First-principles data

Formula & Space group & System & Theory & Remark & Result \\
\hline
ZrGeO4 & I-4m2, no. 119 & - & DFT (PBEsol) & - & Hill-averaged shear modulus GH 56.35 GPa; Young's modulus E in the Hill approximation 153.4 GPa; C11 318.0 GPa; C12 100.9 GPa; C13 138.9 GPa \\
K3TaNb2O9 & Cmmm, no. 65 & +0.5% uniaxial strain along [010] & PET-OMat-S+D3(BJ) (machine-learned potential) & - & strain energy 0.265 meV/atom; applied uniaxial stress (σ > 0 for tension) 1.290 GPa \\
HfAu2 & I4/mmm, no. 139 & - & revPBE & - & lowest zone-center optical phonon frequency (negative if imaginary) 100.7 cm⁻¹ \\
Pb3Ge5 & P3m1, no. 156 & - & PET-MAD-S 1.6 (machine-learned potential) & - & lowest zone-center optical phonon frequency (negative if imaginary) 18.13 cm⁻¹ \\
NiMo & P4/mmm, no. 123 & - & r2SCAN meta-GGA & - & DOS near EF (about ±0.2 eV) 1.017 states/eV per atom; average vF 4.045 10⁵ m/s \\
Na2Au & I4/mcm & - & MACE-MPA-0 (machine-learned potential) & - & ΔHf -0.29 eV/atom \\
ZrWN2 & P-6m2 & - & DFT (PBEsol) & - & DOS near EF (about ±0.2 eV) 0.229 states/eV per atom; average vF 2.861 10⁵ m/s \\
SrY2CoO5 & Immm & +2.4% biaxial strain in the (001) plane, other dimensions held & DFT (PBEsol) & doubtful: the k-mesh, or the interpolation on it, may be too coarse & net spin moment 0.24 μB per atom \\